* lanthanum rhodium germanide (LaRhGe₃) (I4mm): DFT (PBEsol) D(E) averaged from about 0.4 eV below to about 0.4 eV above EF 0.334 states/eV per atom
* ε-FeSi (P213), (001) surface, 8.8 Å film: r2SCAN meta-GGA (remark: doubtful: it includes the strain energy of another functional's geometry) E_surf 2.72 J/m^2
* Mo-Ru compound MoRu (Pm3̄m), (110) surface, 13.2 Å film: r2SCAN+D3(BJ)-ATM work function φ 4.69 eV
* Ni-Sn compound NiSn (Pnma): DFT-LDA (remark: doubtful: it includes the strain energy of another functional's geometry) heat of formation -0.27 eV per atom; vs experiment: NiSn (phase not stated): formation enthalpy -62.7 kJ/mol (298 K)
* ScAlN2 (R-3m), neutral Al-on-Sc antisite, 28-atom cell, from the pure elements: SevenNet-0 (machine-learned potential) energy of formation 1.68 eV
* ordered AlSb₀.₇₅P₀.₂₅ (P4̄3m): PBEsol0 calculated bandgap energy 2.16 eV
* SnSi3 (P3m1), (11-20) surface, 6.0 Å film, hydrogen-capped: HSEsol calculated bandgap energy 2.66 eV
* Na₄SeSO₈ (F222): MACE-MPA-0 (machine-learned potential) volume per atom 14.0 Å³/atom
* V₂AlC MAX phase (P6₃/mmc), neutral missing aluminum atom, 32-atom cell: r2SCAN meta-GGA mean radial shift ⟨Δr⟩ of the defect's first neighbours (negative if inward) -0.012 Å, greatest distance moved by any host atom 0.071 Å
* lead hafnium sulfide (PbHfS₃) (Pnma), (010) surface, 3.8 Å film: DFT (PBE) calculated bandgap energy 2.31 eV
* monoclinic HfO₂, neutral missing oxygen atom (4-fold site), 24-atom cell, Hf-rich: PET-MAD-S 1.6 (machine-learned potential) energy of formation 1.58 eV
* Ag-Cu-Al compound AgCuAl₃ (P3m1): PET-OMat-S (machine-learned potential) (remark: without LO-TO splitting) highest-frequency Γ mode without LO–TO splitting 321 1/cm
* cubic perovskite KMnF₃ (Pm3̄m): HSE06 hybrid DFT net magnetic moment μ 1.00 μB/atom
* zinc-blende CdO, (110) surface, 10.9 Å film: DFT (PBE) valence band maximum below the vacuum level 5.68 eV
* fluorite-type Al₂Cu, cobalt-for-copper substitution, 12.5% Co: DFT (PBE) cell parameter a 5.776 Å, ⟨d⟩ from the doped site to its 8 NNs 2.422 Å, change in average atomic volume -0.547 %
* PbGe11 (P3m1), neutral Ge vacancy (site 5 of 11), 48-atom cell: TPSS D(E) averaged from about 0.4 eV below to about 0.4 eV above EF 0.156 states/eV per atom
* tetragonal AgGaS₂, (110) surface, 8.0 Å film: HSE06@PBE valence band maximum below the vacuum level 6.77 eV
* sodium zinc selenide (Na₆ZnSe₄) (P6₃mc), chlorine-for-selenium substitution (7-fold site), 1 in 16: DFT (PBEsol) substitution energy E_sub 0.26 eV
* In₃Sb₃Se₄S₂Te₃, 2D sheet: PBE+D3 (remark: doubtful: it includes the strain energy of another functional's geometry) heat of formation -0.31 eV per atom
* Si, (111) surface, 18.9 Å film, hydrogen-capped: RPBE surface energy referenced to the bulk and molecular H₂ 0.029 J/m^2
* α-GeTe (R3m), bromine-for-tellurium substitution, under +1.6% of biaxial strain in the (0001) plane, 1 in 16: AM05 calculated largest gap near EF 0.244 eV, calculated energy gap between occupied and unoccupied states 0.000 eV; vs experiment: undoped GeTe (R3m): optical gap 0.5 eV
* Co-Fe compound CoFe (Cmmm), (010) surface, 4.0 Å film: DFT (PBE) E_surf 2.20 J/m^2
* iron cobalt boride (FeCoB₂) (Amm2), (010) surface, 8.6 Å film: DFT (PBE) D(E) averaged from about 0.2 eV below to about 0.2 eV above EF 0.807 states/eV per atom, spin polarization near the Fermi level -53.27 %, maximum site-projected spin moment 2.071 μ_B
* Sc₂BC₂, (110)-cut slab, about 9 Å thick, with Li for the outermost Sc: DFT (PBE) work function φ 4.74 eV